DFT results

tetragonal strontium titanate, Ir-for-Ti substitution, charge +1, spin 1, about C1 symmetry, nucleus: Sr with 12 O at 2.64 to 2.87 Å, 3.4 Å from the atom with the most spin / HSE06 (remark: some of the distortion may be the host's own; the sign means little, as η is near 1) / quadrupole coupling eQVzz/h of ⁸⁷Sr: -7.51 MHz / field-gradient asymmetry η: 0.90
monoclinic hafnium oxide (P2_1/c), pair made of a Sr-for-Hf substitution and the Li interstitial, charge 0, spin 1/2, about C1 symmetry, nucleus: Sr with 7 O at 2.27 to 2.52 Å, part of the defect, 4.43 Å from the atom with the most spin / PBEsol on HSE06 geometries (remark: this charge is never the stable one) / quadrupole coupling eQVzz/h of ⁸⁷Sr: 79.1 MHz / net spin on the atom (in its Voronoi cell): 0.011 electrons